Simulation summary

crystal, space group, case, theory, remark, result
chromium manganese oxide CrMnO4, "Cmmm, No. 65", -, DFT (LDA), -, DOS near EF (about ±0.2 eV) 0.445 states/eV per atom; spin polarisation of the electronic states near the Fermi level -53.39 %; largest local spin magnetic moment μ_spin 2.220 μB
ZrMo2 Laves phase, -, under biaxial strain of +0.8% in the (001) plane, r2SCAN+rVV10, -, DOS near EF (about ±0.2 eV) 0.517 states/eV per atom
Sr2NbSnO6, P4/mmm, -, DFT (PBE), -, DOS near EF (about ±0.2 eV) 0.218 states/eV per atom
InGa3N3Sb, "Pmm2, No. 25", -0.8% uniaxial deformation along [100], PBE+D3(BJ), -, DOS near EF (about ±0.2 eV) 0.137 states/eV per atom
zirconium hafnium niobium nitride ZrHfNbN3, "Imm2, No. 44", -, rSCAN, -, DOS near EF (about ±0.2 eV) 0.308 states/eV per atom
tin tungsten chromium sulfide Sn2WCrS8, -, "two-dimensional structure, +4.5% in-plane biaxial strain", optB86b-vdW, "doubtful: the average over energy may be far from the value at the Fermi level itself, and can even change the other way", DOS near EF (about ±0.2 eV) 0.413 states/eV per atom
iridium carbide IrC, "Pnma, No. 62", -, LAK, -, DOS near EF (about ±0.2 eV) 0.257 states/eV per atom
tetragonal cesium superoxide, -, -, rVV10, -, DOS near EF (about ±0.2 eV) 2.116 states/eV per atom; mean carrier speed at the Fermi energy 0.970 10⁵ m/s
LiPd2Cu intermetallic, "Fm-3m, No. 225", -, DFT (PBE), doubtful, DOS near EF (about ±0.2 eV) 0.425 states/eV per atom; mean carrier speed at the Fermi energy 2.744 10⁵ m/s
CsCl-type cobalt aluminide, -, at p = 15 GPa, AM05, -, DOS near EF (about ±0.2 eV) 0.385 states/eV per atom; mean carrier speed at the Fermi energy 3.405 10⁵ m/s
NbMo3As4, Pm, -1% biaxial strain in the (001) plane, DFT (PBEsol), -, "DOS near EF (about ±0.2 eV) 0.588 states/eV per atom; strain energy 2.201 meV atom⁻¹; average in-plane normal stress (+ tensile, − compressive) -2.157 GPa"
ZrSeTe, -, "two-dimensional structure, +3% in-plane biaxial strain", DFT (PBEsol), -, DOS near EF (about ±0.2 eV) 0.151 states/eV per atom; strain energy 12.62 meV atom⁻¹; average in-plane stress (tensile positive) 1.729 N/m
V2H, C2/m, -1.5% biaxial strain in the (001) plane, DFT (PBEsol), -, DOS near EF (about ±0.2 eV) 0.730 states/eV per atom; mean carrier speed at the Fermi energy 3.433 10⁵ m/s
scandium ruthenium aluminum oxide Sc2RuAlO6, "P4/mmm, No. 123", -, DFT (PBEsol), doubtful, DOS near EF (about ±0.2 eV) 0.527 states/eV per atom
L12-ordered Fe3Pd, -, -, DFT (PBE), -, DOS near EF (about ±0.2 eV) 1.041 states/eV per atom; spin polarisation of the electronic states near the Fermi level -73.79 %; largest local spin magnetic moment μ_spin 2.727 μB
ordered Sr0.5Ca0.5FeO3, "P4/mmm, No. 123", -, LAK, doubtful, DOS near EF (about ±0.2 eV) 0.107 states/eV per atom; spin polarisation of the electronic states near the Fermi level 77.34 %